DFT results

diffusion of the interstitial N along the Σ5 (310)[001] symmetric tilt grain boundary in CsCl-type NiAl
functional: r2SCAN
remark: not checked against measurements
segregation energy referenced to the identical defect in bulk NiAl (negative values favor segregation): -1.37 eV